DFT results

We ran DFT-PBEsol on vacancies created by randomly removing Ca atoms in CaSi (Cmcm, No. 63) (12% of Ca sites, equivalent to 6.2 per 100 total lattice sites) and found that its shortest distance from Ca to the nearest Ca is 3.46 Å, its shortest distance from Ca to the nearest Si is 2.88 Å and its shortest distance from Si to the nearest Si is 2.32 Å.
We ran DFT-PBEsol on vacancies created by randomly removing Si atoms in CaSi₂ (R3̄m, No. 166) (9% of Si sites, equivalent to 6.1 per 100 total lattice sites) and found that its shortest distance from Ca to the nearest Ca is 3.59 Å, its shortest distance from Ca to the nearest Si is 2.85 Å and its shortest distance from Si to the nearest Si is 2.31 Å.